crystal, space group, system, theory, remark, ionization potential [eV]
SbSeCl, R3̄m, "2D sheet, 1 layer", HSE06+D3, doubtful, 7.06
(100) Cs₂TlVSe₄ surface, I4̄2m, 4.2 Å film, vdW-DF2, -, 5.04
ordered In₀.₅Ga₀.₅Se₀.₇₅Te₀.₂₅, Pm, "2D sheet, 1 layer", r2SCAN+D3(BJ)-ATM, doubtful, 6.18
CaPb₂Br₆, -, "Se_Br center (next to 3 Pb) in a sheet, 1 in 18", PBEsol, -, 6.55
(112̄0) ordered Mg₀.₅Hg₀.₅Te surface, P3m1, 9.2 Å film, TM, -, 5.46
Sn2PtSe6, P-31m, "sheet, 1 layer", HSE06, -, 6.57
(010) Ca₂CdAsBi surface, Cmc2₁, 8.1 Å film, r2SCAN, -, 3.09
(100) Li₄CuNBr₂ surface, Immm, 7.3 Å film, PBEsol, -, 3.56
(100) BaCaZnBi₂ surface, Cmc2₁, 4.8 Å film, PBEsol, -, 3.46
(101̄0) NaLi₂LaP₂ surface, P3̄m1, 11.1 Å film, r2SCAN, -, 4.04
(100) InGa₂N₂As surface, Imm2, 5.2 Å film, HSE06, -, 4.66
Si2CSn, Fmm2, "(100) surface, 9.2 Å film", HSE06, -, 5.19
Cs2Cd2SPo2, C2/m, "(010) surface, 4.7 Å film", HSE06, -, 4.99
AgBSe₂, -, "slab cut parallel to the (110) plane, about 8 Å thick (on the ordered crystal's own axes), with Te for the outermost Se", r2SCAN, -, 5.33
(112̄0) ordered Mg₀.₂₅Hg₀.₅Zn₀.₂₅S surface, R3m, 6.0 Å film, PBEsol, -, 5.84
Li2YO6I, R-3, "(11-20) surface, 7.7 Å film", SG4, -, 6.20